Computed values

According to PBEsol+DMFT, the chromium cobalt germanide Cr₂CoGe in F4̄3m has a largest lasting moment of a d shell in the paramagnet of 1.017 μB and a largest instantaneous moment of a d shell of 2.151 μB.
At the PBEsol+DMFT level, intermetallic Sc₆RuIr₄ in Immm shows a largest lasting moment of a d shell in the paramagnet of 0.068 μB, a largest instantaneous moment of a d shell of 1.410 μB and a mass enhancement of the quasiparticles of 1.010.
At the PBEsol+DMFT level, a (110)-oriented surface of intermetallic HfCrFeAl in F4̄3m (8.6 Å thick layer) shows a largest lasting moment of a d shell in the paramagnet of 3.472 μB and a largest instantaneous moment of a d shell of 3.713 μB.
At the PBEsol+DMFT level, a (100)-oriented surface of LaRhNP in P4/nmm (3.9 Å thick layer) shows a largest lasting moment of a d shell in the paramagnet of 0.007 μB and a largest instantaneous moment of a d shell of 1.153 μB.
According to PBEsol+DMFT, the calcium ruthenium iridium silicide CaRuIrSi₂ in I4̄m2 has a largest lasting moment of a d shell in the paramagnet of 0.061 μB, a largest instantaneous moment of a d shell of 1.385 μB and a mass enhancement of the quasiparticles of 1.047.
According to PBEsol+DMFT, Al substituting for B in MnB2TiO6 in R-3 (25% Al) has a largest lasting moment of a d shell in the paramagnet of 4.868 μB and a largest instantaneous moment of a d shell of 4.882 μB.
At the PBEsol+DMFT level, a thin (110)-oriented layer of intermetallic CrIr₄ (approx. thickness: 8 Å, orientation: {210} (parent cubic basis), substitution: Ni for outermost Ir) shows a largest lasting moment of a d shell in the paramagnet of 1.287 μB, a largest instantaneous moment of a d shell of 2.439 μB and a mass enhancement of the quasiparticles of 1.743.
At the PBEsol+DMFT level, CrRu3 in P63/mmc shows a largest lasting moment of a d shell in the paramagnet of 0.361 μB, a largest instantaneous moment of a d shell of 2.087 μB and a mass enhancement of the quasiparticles of 1.247.
According to PBEsol+DMFT, BaFe₂P₂O₈ in R3̄ has a largest lasting moment of a d shell in the paramagnet of 3.848 μB and a largest instantaneous moment of a d shell of 3.868 μB.
At the PBEsol+DMFT level, the (001) surface of LaNiAu2 in Cmcm (15.0 Å film) shows a largest lasting moment of a d shell in the paramagnet of 0.144 μB, a largest instantaneous moment of a d shell of 0.993 μB and a mass enhancement of the quasiparticles of 1.258.
At the PBEsol+DMFT level, a neutral Ir vacancy in FeIr4Al3 in P4/mmm (32-atom cell) shows a largest lasting moment of a d shell in the paramagnet of 2.904 μB and a largest instantaneous moment of a d shell of 3.042 μB.
According to PBEsol+DMFT, MnPt4Co5 in P4/m has a largest lasting moment of a d shell in the paramagnet of 3.388 μB and a largest instantaneous moment of a d shell of 3.600 μB.